[r2SCAN+rVV10] aminated monoclinic HfO2(001), with 3.8 bridging NH2 and 3.8 bridging OH per nm², after replacing 3.8 NH2 per nm² by F, lateral cell area of 1.05 nm² (remark: from a provisional projection; the starting surface has a lower form): mean ICOHP per F-Hf bond, added F with 2 Hf neighbors = -3.89 eV, ICOBI_avg (F–Hf) for added F with 2 F–Hf bonds = 0.39